First-principles data

- TiPtNiZn (#119), -1.5% uniaxial deformation along [100]: SevenNet-0 (machine-learned potential) lowest optical phonon at the zone centre (negative if imaginary) 80.28 cm⁻¹
- BaSeBr (#71), -4.5% uniaxial deformation along [010]: DFT (LDA) computed band gap 0.92 eV
- CaPtZn2 (#123): MACE-MPA-0 (machine-learned potential) shear modulus (Hill average) 24.14 GPa, Young's modulus (Hill average) 65.04 GPa, elastic constant C11 101.6 GPa, elastic constant C12 73.48 GPa, elastic constant C13 49.00 GPa, elastic constant C33 97.35 GPa
- CdSnO3 (R3c): MACE-MPA-0 (machine-learned potential) shear modulus (Hill average) 66.92 GPa, Young's modulus (Hill average) 174.3 GPa, elastic constant C11 273.7 GPa, elastic constant C12 130.4 GPa, elastic constant C13 96.55 GPa, elastic constant C33 176.0 GPa
- MgCdSe2 (I-42d): DFT-PBEsol formation energy -0.89 eV/atom
- SnSTe (#24), -3% uniaxial deformation along [100]: DFT-HSE06 computed smallest direct gap 1.782 eV, energy relative to the unstrained cell 1.719 meV/atom, uniaxial stress, positive in tension -0.510 GPa
- Ba4FeCuO6 (#12): DFT-PBEsol lowest optical phonon at the zone centre (negative if imaginary) 68.67 cm⁻¹
- Pb4STe3 (#12): WC computed smallest direct gap 0.634 eV